Computed values

formula, system, method, remark, isotropic ²⁷Al hyperfine coupling a [MHz], axial ²⁷Al hyperfine coupling b (A∥ = a + 2b) [MHz]
wurtzite aluminum nitride, "Sc_Al–v_N center, charge 0, spin 1/2, about Cs symmetry, nucleus: Al with 4 N at 1.86 to 1.90 Å, 3.26 Å from the atom with the most spin, mean of 2 alike", r2SCAN on HSE06 geometries, the isotropic part lacks core polarization, 9.58, 0.80